crystal & space group & system & theory & remark & ²⁹Si A-tensor principal component of least magnitude [MHz] & median-magnitude eigenvalue of A(²⁹Si) [MHz] & silicon-29 hyperfine interaction along the principal axis of strongest coupling [MHz] \\
\hline
diamond cubic Si & Fd-3m & In on Si's site next to Te on Si's site, charge 0, spin 1/2, about C3v symmetry, nucleus: Si with 4 Si at 2.35 to 2.36 Å, 3.63 Å from the atom with the most spin, mean of 6 alike & hybrid DFT (HSE06) & the cell is far too small for this state; the isotropic part lacks core polarization & -10.2 & -10.9 & -12.1 \\
4H-SiC & - & complex of a vanadium-for-Si substitution and a Cl-for-C substitution, 4H polytype, charge -1, spin 3/2, on the hexagonal site of C and the hexagonal site of Si, about Cs symmetry, nucleus: Si with 4 C at 1.85 to 1.90 Å, 2.78 Å from the atom with the most spin, mean of 2 alike & hybrid DFT (HSE06) & the isotropic part lacks core polarization & -6.00 & -7.72 & -8.72 \\
beta-Si3N4 & P63/m & Nb-for-Si substitution, charge 0, spin 1/2, about Cs symmetry, nucleus: Si with 4 N at 1.73 to 1.75 Å, 4.58 Å from the atom with the most spin & hybrid DFT (HSE06) & the isotropic part lacks core polarization & -9.09 & -9.21 & -11.5 \\